First-principles data

Na<sub>Ta</sub> (3-fold site) in hexagonal perovskite Ba<sub>5</sub>Ta<sub>4</sub>O<sub>15</sub> (1/4 substitution) was studied in SCAN, where its calculated maximum gap around the Fermi energy equals 1.412 eV and its calculated HOMO-LUMO energy gap ΔE<sub>HL</sub> equals 0.000 eV. As measured, Ba5Ta4O15 (P-3m1) has an optical gap of 4.06 eV (undoped).